PBE predicts that monoclinic HfNbZr₄Ti₂Si₈ (Pm) has a mean distance from Hf to its 7 nearest neighbours of 2.748 Å and a mean distance from Nb to its 7 nearest neighbours of 2.699 Å.
PBEsol gives HfZrTi2O8 (P1) a mean distance from Hf to its 7 nearest neighbours of 2.134 Å.